According to PBEsol, the neutral S vacancy (V(S)) in BaNa2S2 in P-3m1 (30-atom cell) has an average outward displacement of the defect's nearest neighbors of 0.010 Å and a max. displacement of host atoms of 0.074 Å. According to PBE, the neutral As vacancy (V(As)) (site 7 of 7) in Ga3Al4As7 in Cm (42-atom cell) has an average outward displacement of the defect's nearest neighbors of -0.282 Å and a max. displacement of host atoms of 0.404 Å. According to PBEsol, the neutral P vacancy (V(P)) (site 2 of 2) in ordered GaP0.5As0.5 in R3m (32-atom cell) has an average outward displacement of the defect's nearest neighbors of -0.099 Å and a max. displacement of host atoms of 0.351 Å. According to r2SCAN, the neutral Bi vacancy (V(Bi)) (site 3 of 3) in trigonal PtBi2 in P31m (27-atom cell) has an average outward displacement of the defect's nearest neighbors of 0.100 Å and a max. displacement of host atoms of 0.173 Å. At the PBE level, neutral Mo on the Re site (Mo(Re)) in Re2MoO9 in Cmmm (24-atom cell) shows an average outward displacement of the defect's nearest neighbors of 0.022 Å and a max. displacement of host atoms of 0.024 Å. According to r2SCAN, the neutral O vacancy (V(O)) (next to 1 Al and 1 Si) in sillimanite (Al2SiO5) (32-atom cell) has an average outward displacement of the defect's nearest neighbors of -0.274 Å and a max. displacement of host atoms of 0.285 Å. At the r2SCAN level, neutral Na on the Ti site (Na(Ti)) (6-fold site) in NaBiTi2O6 in R3 (30-atom cell) shows an average outward displacement of the defect's nearest neighbors of 0.257 Å and a max. displacement of host atoms of 0.553 Å. According to PBE+D3(BJ), a neutral Ni vacancy in 1T-NiTe2 in P-3m1 (27-atom cell) has an average outward displacement of the defect's nearest neighbors of 0.103 Å and a max. displacement of host atoms of 0.107 Å. At the PBEsol level, the neutral O vacancy (V(O)) in PbSiO3 in Pm-3m (40-atom cell) shows an average outward displacement of the defect's nearest neighbors of 0.109 Å and a max. displacement of host atoms of 0.109 Å. According to PBEsol, the neutral O vacancy (V(O)) (6-fold site) in Sr2RuNbO6 in I4/m (30-atom cell) has an average outward displacement of the defect's nearest neighbors of -0.085 Å and a max. displacement of host atoms of 0.200 Å. According to PBE, neutral Si on the Zr site (Si(Zr)) (site 1 of 2) in Zr2GeSiO8 in I-4 (24-atom cell) has an average outward displacement of the defect's nearest neighbors of -0.041 Å and a max. displacement of host atoms of 0.382 Å. According to PBE, the neutral Hf vacancy (V(Hf)) in Hf2S in P6_3/mmc (24-atom cell) has an average outward displacement of the defect's nearest neighbors of 0.005 Å and a max. displacement of host atoms of 0.060 Å. According to PBE, the neutral Sn vacancy (V(Sn)) in Ba2ZrSnO6 in Fm-3m (40-atom cell) has an average outward displacement of the defect's nearest neighbors of 0.096 Å and a max. displacement of host atoms of 0.124 Å. At the PBEsol level, a neutral S vacancy (site 2 of 2) in LiHS in Pmc21 (24-atom cell) shows an average outward displacement of the defect's nearest neighbors of -1.580 Å and a max. displacement of host atoms of 1.580 Å. According to PBE+D3(BJ), the neutral Te vacancy (V(Te)) in PtSeTe in P3m1 (27-atom cell) has an average outward displacement of the defect's nearest neighbors of 0.015 Å and a max. displacement of host atoms of 0.094 Å. At the r2SCAN level, the neutral Al vacancy (V(Al)) in 3C-AlN (54-atom cell) shows an average outward displacement of the defect's nearest neighbors of 0.206 Å and a max. displacement of host atoms of 0.206 Å. According to PBEsol, the neutral Sb vacancy (V(Sb)) in ordered InP0.5Sb0.5 in R3m (28-atom cell) has an average outward displacement of the defect's nearest neighbors of -0.324 Å and a max. displacement of host atoms of 0.652 Å. At the PBE level, a neutral N vacancy (next to 1 Al, 2 Ga and 1 In) in In3Ga2AlN6 in Cm (36-atom cell) shows an average outward displacement of the defect's nearest neighbors of 0.179 Å and a max. displacement of host atoms of 0.826 Å. At the PBE level, the neutral Pt vacancy (V(Pt)) in IrPtSi2 in P2_1/m (32-atom cell) shows an average outward displacement of the defect's nearest neighbors of -0.045 Å and a max. displacement of host atoms of 0.114 Å. According to PBEsol, the neutral P vacancy (V(P)) in Ga3P2Sb in I-4m2 (30-atom cell) has an average outward displacement of the defect's nearest neighbors of -0.357 Å and a max. displacement of host atoms of 0.708 Å. According to PBE, the neutral O vacancy (V(O)) (4-fold site) in baddeleyite-type HfO2 (24-atom cell) has an average outward displacement of the defect's nearest neighbors of -0.004 Å and a max. displacement of host atoms of 0.055 Å. According to PBEsol, a neutral N vacancy (site 1 of 2) in beta-Si3N4 in P63/m (42-atom cell) has an average outward displacement of the defect's nearest neighbors of -0.091 Å and a max. displacement of host atoms of 0.091 Å. At the PBE level, the neutral Cu vacancy (V(Cu)) (10-fold site) in Ir2AgCu2Al5 in Cm (30-atom cell) shows an average outward displacement of the defect's nearest neighbors of -0.034 Å and a max. displacement of host atoms of 0.295 Å. At the r2SCAN level, neutral Ti on the Al site (Ti(Al)) (site 1 of 8) in Ti3MoAl8 in Imm2 (24-atom cell) shows an average outward displacement of the defect's nearest neighbors of 0.001 Å and a max. displacement of host atoms of 0.033 Å.